Compound & Symmetry & Case & Method & Remark & E$_{f}$ [eV/atom] \\
\hline
Mg6SeSTe4 & Cm & - & DFT (LDA) & doubtful: it includes the strain energy of another functional's geometry & -1.00 \\
Rb$_{3}$K$_{2}$AgSb$_{2}$ & R$\bar{3}$m, no. 166 & - & DFT-r2SCAN & - & -0.53 \\
Ca$_{4}$ZnO$_{5}$ & I4, no. 79 & - & DFT (LDA) & doubtful: it includes the strain energy of another functional's geometry & -2.99 \\
MoNi2Zn & P4/mmm & - & DFT-PBEsol & - & -0.16 \\
Mg$_{2}$ZnO$_{3}$ & C2/c, no. 15 & - & GAM & - & -1.87 \\
SnGe$_{3}$Te$_{4}$ & Amm2, no. 38 & - & DFT-HSE06 & doubtful: it includes the strain energy of another functional's geometry & -0.01 \\
ZnHg$_{2}$Te$_{3}$ & Cmc2$_{1}$, no. 36 & - & DFT-r2SCAN & - & -0.31 \\
Au$_{2}$Rh$_{2}$Ge$_{2}$Se$_{5}$S$_{3}$ & Cm, no. 8 & - & DFT-PBEsol & - & -0.33 \\
Hf$_{6}$Fe$_{5}$Ni & Immm, no. 71 & - & DFT-HSE06 & doubtful: it includes the strain energy of another functional's geometry & 0.07 \\
TiTaIr$_{2}$ & P4/mmm, no. 123 & - & DFT-PBEsol & - & -0.72 \\
Cs$_{2}$Pt$_{2}$NiSe$_{4}$ & Fmmm, no. 69 & - & DFT-r2SCAN & - & -0.83 \\
MgCd$_{4}$S$_{5}$ & I$\bar{4}$m2, no. 119 & - & DFT-PBEsol & - & -0.80 \\
Ca2NH & Fd-3m & - & DFT-PBEsol & - & -0.90 \\
Cd$_{4}$ZnS$_{4}$Te & R3m, no. 160 & - & PET-OMAD-S+D3(BJ) (machine-learned potential) & - & -0.57 \\
BaRuIrGe$_{2}$ & I$\bar{4}$m2, no. 119 & - & DFT-r2SCAN & - & -0.63 \\
BaAuZnIn & R3m, no. 160 & - & optPBE-vdW & doubtful: it includes the strain energy of another functional's geometry & -0.44 \\
CrB-type TaB & - & - & PET-OMat-S (machine-learned potential) & - & -0.81 \\
InNiBi & F$\bar{4}$3m, no. 216 & - & DFT-HSE06 & doubtful: it includes the strain energy of another functional's geometry & -0.10 \\
BaSrBi$_{2}$Cu$_{2}$S$_{6}$ & Amm2, no. 38 & - & MS2 & doubtful: it includes the strain energy of another functional's geometry & -0.96 \\
MgCdSSe & Pmn2$_{1}$, no. 31 & - & rev-vdW-DF2 & doubtful: it includes the strain energy of another functional's geometry & -1.01 \\
BaSr3Sn2O8 & Cm & - & SevenNet-l3i5 (machine-learned potential) & - & -2.37 \\
Sn$_{3}$SiSe$_{6}$O$_{2}$ & C222, no. 21 & - & DFT-r2SCAN & - & -0.47 \\
ThOI$_{2}$ & R3m, no. 160 & 2D sheet, 1L & MACE-MPA-0+D3(BJ) (machine-learned potential) & - & -2.52 \\
Si2GeN4 & P21/m & - & DFT-r2SCAN & doubtful & -0.95 \\
As$_{5}$P & Aem2, no. 39 & 2D sheet, 1L & DFT (LDA) & - & 0.18 \\
Ru$_{4}$Ni$_{3}$ & C2/m, no. 12 & - & MACE-MPA-0 (machine-learned potential) & - & 0.10 \\
HfNb$_{2}$Pd$_{15}$Si$_{3}$ & Cmmm, no. 65 & - & DFT-PBEsol & - & -0.64 \\
Cd$_{2}$HgZn$_{3}$S$_{6}$ & Pm, no. 6 & - & DFT-PBEsol & - & -0.63 \\
RbCdInBr$_{6}$ & P312, no. 149 & - & LAK & doubtful: it includes the strain energy of another functional's geometry & -1.45 \\
Fr$_{9}$Bi$_{2}$Sb & Immm, no. 71 & - & PET-MAD-S 1.6 (machine-learned potential) & doubtful: it relaxed to a cell whose proportions differ from the given one's by over 8% & -0.28 \\
BaNi$_{2}$Si & R$\bar{3}$m, no. 166 & - & DFT-PBEsol & - & -0.47 \\
BaSn2Te3 & C2/c & - & DFT-r2SCAN & - & -0.83 \\